Al [Fm-3m], vacancy-mediated migration of titanium, substitutional on the Al site, paired with V_Al by r²SCAN (remark: this method missed its lab check on differences between solutes) => Q with thermal equilibrium vacancies 2.35 eV, extrinsic diffusion activation energy (fixed vacancy concentration) 1.61 eV
reaction Ir(CH2CHCHCH2)Cp(g) + CH3OH(g) → Ir(s) + 9/2 C2H2(g) + CO(g) + 3 H2(g) by rev-vdW-DF2 (remark: this method missed its lab check, putting depositions too far uphill) => reaction energy (electronic) 10.44 eV, ΔG at 200 °C with each gas at 1 bar 4.76 eV, ΔG at 300 °C with each gas at 1 bar 3.79 eV, ΔG at 400 °C with each gas at 1 bar 2.81 eV
Si–N bond-breaking reaction of Si(OH)2F-NHSiH3 (a cluster representing silicon nitride) with HF and H3PO4 in water, 1 M pre-complexed etchant, +3 explicit H2O, associative route by PBE0-D3(BJ)/SMD//B3LYP-D4 (remark: this method missed its lab check) => ΔG(separated reactants → reactant complex) at 25 °C 6.8 kJ mol⁻¹, relative Gibbs energy of TS1 (Si-O formation, 25 °C, separated reactants taken as zero) 47.1 kJ mol⁻¹, ΔG of the first intermediate (adduct) vs. separated reactants at 25 °C 3.3 kJ mol⁻¹, Gibbs energy change from the separated reactants to transition state 2 (formation of the Si–F bond accompanied by hydrogen transfer) at 25 °C 48.9 kJ mol⁻¹, Gibbs free energy of the second intermediate (adduct) relative to the separated reactants at 25 °C -7.2 kJ mol⁻¹, ΔG(separated reactants → Si-O cleavage TS3) at 25 °C 15.3 kJ mol⁻¹
monoclinic ZrO2 [P21/c], palladium substitutional on zirconium, total magnetic moment 1 μB for q = -1 and 0 μB for q = -2, metastable configuration at q = -1 by HSE06 (remark: the carrier changes its orbital on the way; the host also self-traps holes; from an extrapolated curve; such barriers missed their lab check, and real ones can be far lower) => ΔEb for hole capture, q = -2 (classical, from potential energy curves along the configuration coordinate) 0.21 eV
Zn2SiO4 glass, reaction Zn-O + NH3 → Zn-NH2 + H-O of one molecule with one Zn-O bond, after reaction at a representative 1.98 Å Zn–O bond, attacked Zn with 4 O neighbours, leaving O with 1 Si and 2 Zn at 100°, 121° to the bond by r²SCAN+rVV10 (remark: a learned potential made the glass; other bonds change too; the attacked bond doesn't fully break) => net charge on the attacked Zn by Bader partitioning 1.33 e, atoms-in-molecules (AIM) net charge of the leaving oxygen -1.49 e, Bader charge q of the N from the incoming molecule -1.30 e, q_Bader(transferred H) 0.67 e
C-type Y2O3, calcium-fluorine pair (Ca_Y–F_O), charge -1, spin 1/2, on the Y site with 6 O at a mean 2.28 Å, about C1 symmetry, nucleus: O with 4 Y at 2.21 to 2.30 Å, 4.55 Å from the atom with the most spin by r²SCAN on HSE06 geometries (remark: the sign means little, as η is near 1) => ¹⁷O quadrupolar coupling constant CQ -1.13 MHz
ScCl3 on Al/Sc-terminated Al3Sc(111) in the presence of preadsorbed CH3CH(CH2)CH3 (3.4 × 10¹⁴ cm⁻²), lateral cell area: 1.16 nm² by optB88-vdW//rev-vdW-DF2 (remark: the same calculation in rev-vdW-DF2 missed its lab check on clean surfaces; the layer rearranges into a higher form than its reference, and a lower one may exist) => surface binding energy of the adsorbate, Eb (negative if bound) -1.46 eV, ΔE_ads relative to the clean surface (positive = weaker adsorption) 1.60 eV
reactant complex of the gas-phase ligand exchange Mo(CH2CHCH2)Cp(CO)2 + AlH(CH3)2 → MoHCp(CO)2 + Al(CH2CHCH2)(CH3)2, singlet state by ωB97X-D3(BJ) => molar entropy at 298 K and 1 bar referenced to the isolated reactants -171.6 J/(mol K), length of the additional O-Al bond between the two reactants 2.08 Å, Mayer bond order of the extra oxygen–aluminum bond connecting the two reactant fragments 0.34, Hirshfeld charge of the first reactant fragment 0.26 e
C diffusion in bulk Ru by PBEsol (remark: the same calculation in r2SCAN missed its lab check) => Em of interstitial C 1.58 eV
the reaction MoCp(CO)2(NO)* → MoCp(CO)2* + NO* on Mo(321) precovered with 10.8 H per nm², 1.67 nm² cell by RPBE//rev-vdW-DF2 (remark: a lower path, on which other bonds change too, may exist) => transition-state energy referenced to the vapor-phase reactant -0.55 eV
amorphous In-Ga oxide (In:Ga = 1:5), O atom (bonded to 3 Ga; 2.68 Å from the defect) at interstitial H (charge -1; as a hydroxyl; nearest metals Ga at 2.4 Å, Ga at 2.5 Å, Ga at 2.5 Å, Ga at 2.7 Å and Ga at 2.8 Å) by LAK on r²SCAN geometries (remark: such values missed their lab check; a learned potential made the glass; metals trap two of the electrons, and in HSE06 such forms are almost never as stable as charge +1) => ¹⁷O quadrupole coupling constant (C_Q) 6.13 MHz
the aqueous cleavage of the Al-N bond of AlF2(H2O)-NHAl(OH)2(H2O) (a cluster model of AlN) by HF, 3 further explicit waters, etchant at 1 mol/L, a path on which the metal first binds the new group by ωB97M-V/SMD//B3LYP-D4 (remark: this method missed its lab check; includes the metal's uptake of water; the metal may hold too few waters; forms with a further bridge, which can be much lower, were left out) => Eel(reactant complex) − Eel(separated reactants) -97.9 kJ mol⁻¹, electronic energy of transition state 1 (aluminum–fluorine bond formation) referenced to the infinitely separated reactants -74.9 kJ mol⁻¹, electronic energy of the pre-cleavage intermediate bearing a new non-water ligand on the metal, referenced to the free reactants -134.3 kJ mol⁻¹, electronic energy of the second transition state (Al–N bond breaking with hydrogen transfer) with respect to the isolated reactants -67.7 kJ mol⁻¹, electronic energy of the product complex relative to the isolated reactants -184.8 kJ mol⁻¹
H-Si(110) surface with each top Si atom singly terminated, etch step (*Si)(*SiH)SiBr2 + HBr(g) → (*SiH)SiBr3 + *SiH (HBr breaking the Si-Si back bond; once the site has reacted with 1 HBr), 1.25 nm² slab model by HSE06-D3(BJ)//r²SCAN+rVV10 with a ωB97M-V cluster correction (remark: not checked against measurements) => adsorption energy E_ads before reaction (negative = exothermic) -0.25 eV, product energy minus the sum of the isolated reactant energies -2.18 eV
TaP [I41md], freestanding (001) thin film (t = 0.57 nm), 4 atomic planes, different top and bottom terminations (top: Ta), ordered array of 9 H adatoms per nm² on the upper surface by PBEsol on rescaled r²SCAN geometries (remark: the relaxation wasn't fully converged; functionals differ widely on its moments) => largest local magnetic moment on any atom 0.00 μB
amorphous HfO2 layer between (001)-oriented Ti3AlC electrodes, O atom (bonded to 1 Ti at 1.98 Å and 2 Hf at 2.02 to 2.06 Å; 4.1 Å from the defect's centre; 2.0 Å into the amorphous HfO2 from the electrode's outer plane) at O on C's site (2.0 Å into the electrode from the electrode's outer plane) in a stack by PBEsol ΔSCF on r²SCAN geometries (remark: atoms' shifts narrowly missed their lab check; one small model of the interface; the stack's own moments are left out) => change in the same atom's O 1s binding energy on introducing the defect 0.08 eV, initial-state component of the O 1s CLS vs. the same atom in the defect-free cell 0.11 eV, final-state term of ΔEB(O 1s) relative to the same atom in the defect-free model -0.03 eV
short-circuited Rh(111)/ZrO2(001)/Rh(111) capacitor with a polar Pca2_1 film, 8-cation-layer monodomain film, abrupt interfaces, face-centered cubic rhodium strained to match, cubic fluorite as the polarization reference by RPBE on r²SCAN+rVV10 geometries (remark: the same calculation in r2SCAN+rVV10 missed its lab check; includes any change in the interface's bonding) => Φn(P away from electrode) − Φn(P toward electrode) -0.66 eV
gas-phase abstraction Ir(MeCp)(chd) + F → Ir(cyclo[C(CH2)CHCHCHCH])(chd) + HF, chd: 1,3-cyclohexadiene by r²SCAN-D4//ωB97X-D3(BJ) (remark: the same calculation in ωB97M-V missed its lab check on transition metals' reaction enthalpies) => reaction enthalpy ΔHr (298 K) -193.2 kJ mol⁻¹
reaction in which H2SO5 oxidises the Ge–Ge bond of the germanium model fragment GeH(OH)2-GeH3 in an aqueous medium, stepwise oxidation mechanism, with 3 additional explicit waters, etchant as a preformed complex at 1 M by ωB97M-V/SMD//B3LYP-D4 (remark: this method missed its lab check) => ΔG(separated reactants → reactant complex) at 25 °C 11.3 kJ mol⁻¹, relative Gibbs energy of TS1 (Ge-O formation, 25 °C, separated reactants taken as zero) 33.2 kJ mol⁻¹, ΔG of the first intermediate (adduct) vs. separated reactants at 25 °C 23.5 kJ mol⁻¹, Gibbs free energy of the second transition state (H transfer) relative to the separated reactants at 25 °C 28.9 kJ mol⁻¹, Gibbs free energy of the second intermediate (adduct) relative to the separated reactants at 25 °C 22.1 kJ mol⁻¹, Gibbs free energy of the product complex relative to the separated reactants at 25 °C -380.2 kJ mol⁻¹
cubic GaAs, boron-magnesium pair (B_Ga–Mg_Ga), charge -1, atom: B with 4 As at 2.13 to 2.18 Å, part of the defect by r²SCAN ΔSCF (remark: such values missed their lab check, which had only other elements; one k-point can split like atoms by about 0.3 eV) => B 1s core-level binding energy shift relative to substitutional B on the Ga site in charge state 0 -0.29 eV, initial-state term of ΔEB(B 1s) (reference: B on the Ga site, defect charge 0) -0.31 eV, final-state screening term in ΔEB(B 1s) relative to B_Ga(q = 0) 0.02 eV
amorphous SiO2 surface with an OH density of 4.1 nm⁻², reaction O-H* + O-TiI3* → (O)2TiI2* + HI (later ligand exchange; following O-H* + TiI4 → O-TiI3* + HI; the grafted Ti is bonded to one O and one OH of the surface), lateral cell area of 1.45 nm² by transition-state theory on ωB97M-V//r²SCAN+rVV10 (remark: r2SCAN+rVV10 missed its lab check on barriers; one patch of a glass that a learned potential made) => log₁₀ of the first-order rate constant for barrier crossing at 100 °C, in s⁻¹ 4.6, log₁₀ of the first-order rate constant for barrier crossing at 200 °C, in s⁻¹ 6.2, log₁₀ of the first-order rate constant for barrier crossing at 300 °C, in s⁻¹ 7.2, log₁₀ of the first-order rate constant for barrier crossing at 400 °C, in s⁻¹ 7.9
the gas-phase protolysis MoO2(acac)2 + CH3OH → MoO2(CH3O)(acac) + Hacac, Hacac: acetylacetone (enol), acac: acetylacetonate by ωB97X-D3(BJ) => ΔrS(298 K, 1 bar) 33.9 J/(mol K), zero-point vibrational energy contribution to the heat of reaction 1.8 kJ mol⁻¹
La/V co-doped tetragonal HfO2 (P42/nmc) with 6.25% La and 6.25% V on the cation sites, zero external stress, random alloy modelled by one Hf28La2V2O64 SQS by r²SCAN (remark: the same calculation in r2SCAN+rVV10 missed its lab check; the tetragonal cell is distorted, and is tetragonal only on average) => energy above the polar orthorhombic phase (Pca2_1) -19.0 meV per formula unit
TiN [Fm-3m], atomic nitrogen adsorbed on the (100) surface, unreconstructed vicinal (501) surface, step along [010], 10.5 Å terraces, one N per 8.4 Å of step, N at mid-terrace bonded to 1 terrace N and 1 terrace Ti by RPBE on rescaled PBEsol geometries (remark: not checked against measurements; a single point with large forces left, so relaxing it would change the energy) => ΔE vs. lowest-energy terrace site 0.18 eV
(0001) face of beta-Si3N4 carrying 6.0 NH2 sites and 6.0 NH sites per nm², band of the Si-N stretch of NH2 bonded to Si (mixed with the motion of the slab's own bonds; rock of NH2 bonded to Si; 7 modes per cell) at the reacting site after the step N-MoF5* + N2H4 → N-MoF4(NHNH2)* + HF (earlier: MoF6 binds at N-H and loses F as HF; one surface proton had also moved), A_cell = 1.5 nm² by rev-vdW-DF2 (remark: not checked against measurements; the product may have lower forms) => surface-normal component of the infrared intensity per cell 89 km/mol
adsorbate-free Rh (111) facet, surface Rh atom (bonded to 9 Rh, and to W of the adsorbate; 0.2 Å above the adsorbate-free surface's top heavy atom) beside the adsorbed product of the step WF5* → WF4* + F* (earlier: WF6 dissociates at its bond to F), θ = 1.01 nm⁻² by PBEsol ΔSCF on r²SCAN+rVV10 geometries (remark: its lab check passed, but had no case like this; the product may have lower forms) => Rh 3d5/2 BE (vs. EF, one-point calibration to experiment) 307.74 eV, Rh 3d5/2 relative binding energy (substrate line set to zero) 0.53 eV
amorphous InGaZnO4 cooled from the melt at 270 K/ps, O atom (neighbours In at 2.03 Å (which has 5 O), In at 2.07 Å (5 O), In at 2.10 Å (6 O); 2.58 Å from the defect) at an O vacancy with one H 4.6 Å away (charge +1; as H on metal; the missing O was bonded to 1 In and 3 Zn; the metals nearest to the vacant site are Zn at 1.9 Å, Zn at 2.3 Å, In at 2.6 Å, Zn at 2.9 Å and Ga at 3.2 Å) by LAK ΔSCF on r²SCAN geometries (remark: not checked against measurements; a learned potential made the glass; includes a lasting rearrangement of the glass; without the cell's charged background, about 0.2 eV higher per unit of positive charge) => oxygen 1s core-level binding energy minus its mean value in the film without defects -0.72 eV
amorphous ternary oxide containing indium and gallium in a mole ratio of 1 to 1, O atom (bonded to 3 Ga; 3.30 Å from the defect) at an O vacancy (charge +2; the missing O was bonded to 3 Ga; nearest metals Ga at 2.0 Å, Ga at 2.2 Å, Ga at 2.3 Å, Ga at 3.2 Å and In at 3.5 Å) by r²SCAN (remark: not checked against measurements; a learned potential made the glass; without the cell's charged background, about 0.2 eV higher per unit of positive charge; with the core hole its sign may differ) => initial-state contribution to the O 1s binding energy shift from the average over O atoms in the defect-free film 0.38 eV, change in the atom's initial-state O 1s binding energy on introducing the defect -0.11 eV
AlN [P63mc], ordered substitutional alloy with Si occupying 1/8 of the N sites, wurtzite, charge-neutral Al8N7Si supercell, space group P3m1, uniaxial tension along [0001], other stress components relaxed by r²SCAN => lateral strain ε_lat normal to the plane containing the load axis and [2-1-10] at 10.6% longitudinal tensile strain -1.6 %, lateral strain ε_lat normal to the plane containing the load axis and [2-1-10] at 11.2% longitudinal tensile strain -1.7 %
a-In–Ga–Zn–O with cation ratio In:Ga:Zn = 1:4:1, O atom (of a hydroxyl; neighbours Ga at 1.89 Å (which has 4 O), In at 2.35 Å (6 O), Zn at 2.38 Å (5 O); H at 0.970 Å; 0.97 Å from the defect) at interstitial H (charge +1; as a hydroxyl; nearest metals Ga at 2.4 Å, In at 2.7 Å, Ga at 3.0 Å, Zn at 3.1 Å and Ga at 3.4 Å) by r²SCAN (remark: such values missed their lab check; a learned potential made the glass; the sign means little, as η is near 1) => ¹⁷O quadrupole coupling constant (C_Q) -6.32 MHz, η (EFG) 0.93
ScAl7N8 [Cm], Mn on Sc's site, an ordered alloy, in the growth that favours it most, with chemical potentials relative to the elements of -0.43 eV for Mn and -3.33 eV for Sc by r²SCAN with HSE06 band edges (remark: the host itself is unstable; the chemical potentials are unsure; not checked against measurements) => E_f(q = +2, EF = E_VBM) -3.52 eV, E_f(q = +1, EF = E_VBM) -2.01 eV, E_f(q = 0, EF = E_VBM) 0.11 eV, E_f(q = -1, EF = E_VBM) 2.99 eV, E_f(q = -2, EF = E_VBM) 9.05 eV, ΔHf (EF = E_VBM + Eg/2) 0.11 eV
interstitial H near the interface of amorphous Al2O3 on ZnO(11-20), on the a-Al2O3 side, 2.7 Å from interface 1, bonds: 1 O at charge +1, 2 Al at charge -1 by HSE06 (remark: one site in one model; not converged with the cell's size; this method missed its lab check) => effective correlation energy U for defect charge q = 0 -5.08 eV
C [Fd-3m], oxygen-vacancy complex (O_C–V_C), N↑ − N↓ equivalent to 3 μB at q = -1 and 2 μB at q = -2 by HISS (remark: the spin is unsure; a lower electronic state was found; such values missed their lab check) => lattice relaxation energy in charge state -1, starting from the relaxed structure of charge state -2 0.30 eV, Huang–Rhys factor on the q = -1 potential energy surface, starting from the q = -2 structure 4.3, energy of the effective phonon mode at charge -1, 1D configuration coordinate for the -1/-2 transition 70 meV, lattice relaxation energy in charge state -2, starting from the relaxed structure of charge state -1 0.30 eV, Huang–Rhys factor on the q = -2 potential energy surface, starting from the q = -1 structure 4.3, energy of the effective phonon mode at charge -2, 1D configuration coordinate for the -1/-2 transition 68 meV